{"compound": "LaNi4ZnGa2", "space_group": "R-3m", "method": "r²SCAN", "per-atom electron population of the occupied Zn(3d) states": 9.9, "centre of gravity of the occupied Zn 3d states with respect to the Fermi energy [eV]": -7.64, "per-atom electron population of the occupied Ga(4s) states": 1.3, "centre of gravity of the occupied Ga 4s states with respect to the Fermi energy [eV]": -7.25, "per-atom electron population of the occupied Ga(4p) states": 2.7, "centre of gravity of the occupied Ga 4p states with respect to the Fermi energy [eV]": -3.50}